Calculated properties

1. a-HfO2 (6.7 F/nm²), N atom (bonded to 3 H, and to Hf of the surface; donating an H bond to F) of intact adsorbed NH3, surface coverage 0.84 nm⁻²: r2SCAN ΔSCF on r2SCAN+rVV10 geometries (remark: its lab check passed, but had no case like this; one small patch, and a learned potential made the glass; the surface is metastable, as it has a lower form; a bond of the surface opens) N 1s binding energy (referenced to the vacuum level of the adsorbate-free surface, calibrated to one measured line) 406.39 eV
2. beta-Si3N4 (0001) (clean surface), surface N atom (bonded to 3 Si; 0.4 Å below the adsorbate-free surface's top heavy atom; N-Si 1.68 to 1.78 Å) beside reacted SF6 (split into F2S (on N) and 4 × F (on Si)), surface coverage 0.67 nm⁻²: PBEsol ΔSCF on r2SCAN+rVV10 geometries (remark: its lab check passed, but had no case like this; the surface is metastable, as it has a lower form; other products may be lower) N 1s binding energy (referenced to the vacuum level of the adsorbate-free surface, calibrated to one measured line) 403.30 eV, nitrogen 1s core-electron binding energy shift (ΔCEBE) from the same level in the substrate 0.49 eV
3. SiO2(101) (α-cristobalite, single SiOH: 4.9 nm⁻²), N atom (in C7H14HfN3; bonded to 2 C and Hf; accepting an H bond from O) of the adsorbed product of the step O-Hf(C5H5)(NMe2)2* + N2H4 → O-Hf(C5H5)(NMe2)(NHNH2)* + HNMe2 (earlier: HfCp(NMe2)3 binds at O-H and loses NMe2 as HNMe2), surface coverage 0.61 nm⁻²: HSE06 ΔSCF on r2SCAN+rVV10 geometries (remark: its lab check passed, but had no case like this; the product may have lower forms) N 1s binding energy (referenced to the vacuum level of the adsorbate-free surface, calibrated to one measured line) 403.60 eV